When cyclo-CH2CH2CH2CH2CHCH adsorbed on Mo(110) is calculated with detailed balance with unit sticking on r2SCAN+rVV10//rev-vdW-DF2 (remark: the same calculation in rev-vdW-DF2 missed its lab check on binding energies), the log10(k_des/s⁻¹) at 200 °C is -4.1, the log10(k_des/s⁻¹) at 300 °C is -0.3 and the log10(k_des/s⁻¹) at 400 °C is 2.4.
We ran DD-PBE0 on amorphous InGaZnO4 containing one interstitial N2 molecule (average over void-adjacent sites, E_F = E_C, referenced to gas-phase N2) (remark: a learned potential made the glass; not checked against measurements; without dispersion) and found that its E^f (q = 0) is 1.18 eV.
We ran transition-state theory on HSE06-D3(BJ)//r2SCAN+rVV10 on the reaction Mo(cht)(CO)3 → Mo(cht)(CO)2* + CO (Mo(cht)(CO)3 = tricarbonyl(cycloheptatriene)molybdenum) at a full inhibitor layer of acetylacetone (enol) (bound by Hacac + NH2* → C5H7O2* + NH3; 3.4 per nm²) on amorphous Si3N4 with 4.3×10¹⁴ cm⁻² NH2 and 4.3×10¹⁴ cm⁻² NH (lateral cell area 1.16 nm², under 10 Pa of gas) (remark: not checked against measurements; from a constrained structure, not a true saddle; its edge-sharing tetrahedra may be unusually reactive; one patch of a glass that a learned potential made; the final products' energy is unknown; the slab has a lower form; with estimated vibrations) and found that its log10 of the net rate per site in s⁻¹ at 150 °C, ignoring competing reactions is -70.6, its log10 of the net rate per site in s⁻¹ at 250 °C, ignoring competing reactions is -57.4 and its log10 of the net rate per site in s⁻¹ at 350 °C, ignoring competing reactions is -48.5.
When the band of the O-H stretch of weakly hydrogen-bonded OH bonded to Ge (2 modes per cell) at the reacting site after the step O-H* + SiMe3(NMe2) → O-SiMe3* + HNMe2 on Ge(100)-(2×1), with one OH and one H on each dimer, and every OH on the same side of the row (1.3 nm² cell) is calculated with r2SCAN+rVV10 (remark: not checked against measurements; this method's intensities are noisy on Si and Ge, and weak ones by twofold or more; the product may have lower forms), the infrared band strength per cell for out-of-plane polarisation is 16 km/mol.
When the gas-phase reaction OsO → Os + O is calculated with CCSD(T)//PBE0-D3(BJ) (remark: not checked against measurements; spin-orbit coupling is treated only roughly; a ground state's spin is unsure; the program warned about an electronic state), the bond dissociation enthalpy (BDE) at 298 K is 429.4 kJ/mol.
When V_O + 2 F near the a-Al2O3/a-In3GaZn2O8 interface (distance from interface 1 into the amorphous In3GaZn2O8: 0.4 Å) is calculated with HISS (remark: one site in one model; a lower structure may be missing; not checked against measurements), the energy released on binding 2 free F atoms, for E_F = E_VBM of amorphous In3GaZn2O8 is 3.06 eV, the total detachment energy of 2 F to free atoms, Fermi level at midgap of amorphous In3GaZn2O8 is 6.25 eV and the binding energy against dissociation into 2 free F atoms (positive = bound), at E_F = E_C of amorphous In3GaZn2O8 is 9.43 eV.
When an N atom (bonded to H and 2 C) of intact adsorbed imidazole on a-Al2O3 with OH coverage of 7.2 nm⁻² (surface coverage 0.90 nm⁻²) is calculated with r2SCAN ΔSCF on r2SCAN+rVV10 geometries (remark: one small patch, and a learned potential made the glass; the surface is metastable, as it has a lower form), the N 1s core-electron binding energy (CEBE) from the adsorbate-free substrate's vacuum level on a scale anchored to one measured line is 407.42 eV.
We ran DFT-r2SCAN on the (33-62) boundary between twin-related grains of WC-type TaN and found that its minimum N-N internuclear distance is 2.75 Å, its nearest-neighbor N-Ta distance (shortest) is 1.97 Å and its minimum Ta-Ta internuclear distance is 2.80 Å.
When the reaction PtI2* → PtI* + I* on Si-terminated PtSi(011) (axes b < a < c) is calculated with harmonic transition-state theory on rev-vdW-DF2 (remark: this method missed its lab check on barriers), the decadic logarithm of the forward rate coefficient in s⁻¹ at 200 °C is 10.2, the decadic logarithm of the forward rate coefficient in s⁻¹ at 300 °C is 10.7, the decadic logarithm of the forward rate coefficient in s⁻¹ at 400 °C is 10.9 and the log₁₀(k_−1/s⁻¹), reverse step, per site with θ = 1 for each reacting adsorbate, T = 300 °C is 10.0.
We ran HSE06 on r2SCAN+rVV10 geometries on w-GaN:Y with Y at 16.7% of cation sites ((0001) epitaxial film, -1% biaxial strain, alloy modeled by one Ga40Y8N48 SQS) (remark: this method missed its lab check) and found that its calculated VBM–CBM gap (counting any defect levels) is 3.26 eV.
When the aqueous cleavage of the In-P bond of In(OH)2(H2O)-PH2 (a cluster model of InP) by HCl (3 further explicit waters, etchant at 1 mol/L, its parts already together, a path on which the metal first binds the new group) is calculated with ωB97M-V/C-PCM//B3LYP-D4 (remark: this method missed its lab check; the metal has fewer neighbors than in many solids, so may react far more easily than its film; the metal may hold too few waters; ωB97M-V's barriers on metals are below measured ones), the Gibbs energy of activation at 25 °C taken as the largest increase from the reactants or any preceding minimum is 97.0 kJ/mol and the log10 of the pseudo-first-order Eyring rate constant per bond in s⁻¹ at 25 °C and 1 mol/L preassociated etchant is -4.2.
When dissociative electron capture by gaseous CoH(CO) to give Co(CO)⁻ and atomic hydrogen is calculated with ωB97M-V//ωB97X-D3(BJ) (remark: not checked against measurements; unsure, as CCSD(T) disagrees; spin-contaminated), the thermochemical threshold E_th(0 K) is 2.45 eV.
When the elementary step SiClN(CH3)2* → SiN(CH3)2* + Cl* over the silicon-terminated (021) facet of C49-phase TiSi2 (axis convention a < c < b) is calculated with rev-vdW-DF2 (remark: not checked against measurements), the reaction energy with each species adsorbed separately is -0.47 eV.
When interstitial Cr in rhombohedral BaTiO3 (R3m) is calculated with G0W0 from r2SCAN + r2SCAN relaxation energies (remark: a lower state may be missing; less sure for a partly filled d or f shell; an unsure finite-size correction; the carriers may be the host's own; a charge may not be stable; the host's gap is unsure; not converged with the cell's size; not checked against measurements), the charge-state transition level (6+/5+) referenced to the VBM is 0.22 eV.
We ran CCSD(T)//ωB97X-D3(BJ) on the gas-phase dissociative electron attachment e⁻ + MoCl3 → MoCl2 + Cl⁻ (remark: not checked against measurements) and found that its thermochemical threshold E_th(0 K) is 0.41 eV.
We ran LAK on r2SCAN geometries on an H atom (of a hydroxyl; nearest O at 0.984 and 1.76 Å; its O has In at 2.04 Å (which has 5 O), In at 2.16 Å (6 O)) at interstitial H (charge -1; as a hydroxyl; nearest metals In at 2.6 Å, In at 2.7 Å, In at 2.9 Å, In at 2.9 Å and Ga at 3.2 Å) in a-In–Ga–Zn–O with cation ratio In:Ga:Zn = 3:2:1 (remark: such values missed their lab check, which had only other elements; a learned potential made the glass; it may ionize in a larger cell; metals trap two of the electrons, and in HSE06 such forms are almost never as stable as charge +1) and found that its C_Q(²H) is 0.230 MHz and its asymmetry parameter of the nuclear quadrupole interaction is 0.09.